Simulation summary

At the DFT (LDA) level, polar Pca2₁ Hf₀.₅Zr₀.₅O₂ with cation-site fractions of 12.5% La and 6.25% Mo (stress-free, one quasi-random Hf13Zr13La4Mo2O64 cell, lowest unconstrained path found for polarization reversal in 32 formula units) (remark: not checked against measurements; the path passes a structure below both polar states; its saddle is one of uniform reversal) shows a switching barrier of 6.4 meV per formula unit.
At the DFT-PBEsol level, polar orthorhombic (Pca21) HfO2 with Al on 6.25% of the cation sites and H on 3.12% of the anion sites (stress-free, one quasi-random Hf30Al2O62H2 cell, uniform polarization reversal through the tetragonal structure) (remark: not checked against measurements; the tetragonal structure is distorted) shows a switching barrier of 69.3 meV per formula unit, an energy of the reversed state relative to the start, with the dopants left in place of 34.2 meV per formula unit and a spontaneous polarization (half the charge switched along c) of 50.1 μC/cm².
At the r²SCAN+rVV10 level, hexagonal wurtzite Zn₀.₆₇Mg₀.₃₃O with 8.33% anion-site S doping (stress-free, one quasi-random Zn32Mg16O44S4 cell, lowest unconstrained path found for polarization reversal in 48 formula units) (remark: not checked against measurements) shows a switching barrier of 58.7 meV per formula unit.
At the DFT-r2SCAN level, Pca2₁ ZrO₂ with 6.25% Ca on cation sites, compensated by vacancies on 3.12% of O sites ((001) film at +2% biaxial strain, one quasi-random Zr30Ca2O62 cell, lowest unconstrained path found for polarization reversal in 32 formula units) (remark: not checked against measurements; the polar phase is strongly distorted; its saddle is one of uniform reversal) shows a switching barrier of 16.7 meV per formula unit.
At the HSE06 on r²SCAN+rVV10 geometries level, polar Pca2₁ HfO₂ with cation-site fractions of 3.12% Si and 3.12% Sn (stress-free, one quasi-random Hf30SiSnO64 cell, uniform polarization reversal with oxygen crossing the cation planes, through Pbcm) (remark: not checked against measurements) shows a switching barrier of 209.0 meV per formula unit.
According to r²SCAN+rVV10, Pca2₁ Hf₀.₅Zr₀.₅O₂ with 6.25% Pr on cation sites, compensated by vacancies on 1.56% of O sites (stress-free, one quasi-random Hf15Zr15Pr2O63 cell, uniform polarization reversal with oxygen crossing the cation planes, through Pbcm) (remark: not checked against measurements) has a switching barrier of 136.6 meV per formula unit, an energy of the reversed state relative to the start, with the dopants left in place of 5.2 meV per formula unit and a spontaneous polarization (half the charge switched along c) of 65.3 μC/cm².
According to DFT (LDA), polar orthorhombic (Pca21) HfO2 with Ti on 6.25% of the cation sites ((111) film at -2% biaxial strain, one quasi-random Hf30Ti2O64 cell, uniform polarization reversal with the polar and spacer layers swapping roles) (remark: not checked against measurements) has a switching barrier of 65.4 meV per formula unit, an energy of the reversed state relative to the start, with the dopants left in place of 0.0 meV per formula unit and a spontaneous polarization (half the charge switched along c) of 62.1 μC/cm².
At the DFT (LDA) level, Hf₀.₅Zr₀.₅O₂ (orthorhombic, Pca21, polar) with 1.56% of the anions replaced by S (stress-free, one quasi-random Hf16Zr16O63S cell, uniform polarization reversal with oxygen crossing the cation planes, through Pbcm) (remark: not checked against measurements) shows a switching barrier of 132.6 meV per formula unit, an energy of the reversed state relative to the start, with the dopants left in place of 1.0 meV per formula unit and a spontaneous polarization (half the charge switched along c) of 63.7 μC/cm².
At the DFT (LDA) level, Pca2₁ ZrO₂ with 6.25% La on cation sites, compensated by vacancies on 1.56% of O sites ((111) film at -2% biaxial strain, one quasi-random Zr30La2O63 cell, uniform polarization reversal with oxygen crossing the cation planes, through Pbcm) (remark: not checked against measurements) shows a switching barrier of 113.6 meV per formula unit, an energy of the reversed state relative to the start, with the dopants left in place of 9.4 meV per formula unit and a spontaneous polarization (half the charge switched along c) of 65.4 μC/cm².
According to HSE06 on r²SCAN+rVV10 geometries, Zn and Hf co-doped wurtzite GaN (8.33% and 8.33% of cation sites, respectively) ((0001) film at -2% biaxial strain, one quasi-random Ga40Zn4Hf4N48 cell, lowest unconstrained path found for polarization reversal in 48 formula units) (remark: not checked against measurements) has a switching barrier of 104.9 meV per formula unit.
At the r²SCAN+rVV10 level, wurtzite AlN with Y on 25% of the cation sites, with the dopants filling adjacent basal planes in turn (stress-free, Al36Y12N48 cell, uniform polarization reversal through the layered hexagonal structure) (remark: not checked against measurements) shows a switching barrier of 317.2 meV per formula unit and an energy of the reversed state relative to the start, with the dopants left in place of 0.1 meV per formula unit.
According to HSE06 on r²SCAN+rVV10 geometries, Pca2₁ Hf₀.₇₅Zr₀.₂₅O₂ with 3.12% Ba on cation sites, compensated by vacancies on 1.56% of O sites (stress-free, one quasi-random Hf23Zr8BaO63 cell, lowest unconstrained path found for polarization reversal in 32 formula units) (remark: not checked against measurements; may be too low) has a switching barrier of 61.8 meV per formula unit.